DFT results

Crystal, Symmetry, Theory, Formation energy [eV atom⁻¹]
Rb4CdW2O6F6, R-3m, r2SCAN+rVV10, -2.6
Ac2CoHfO6, P21/c, r2SCAN+U, -3.3
Mo4SiB2, Cmmm, r2SCAN meta-GGA, -0.3
CaMnSiO5, C2/c, r2SCAN meta-GGA, -2.8